Computed values

Task: estimate the DFT-r2SCAN result for tetragonal CrCoIrPdPtZn3 (P4/nmm) (remark: the magnetic order is undecided).
Answer: net magnetic moment 0.3 μB per atom

Task: estimate the DFT-r2SCAN result for Be4AlHC2O (P63mc).
Answer: net magnetic moment 0.0 μB per atom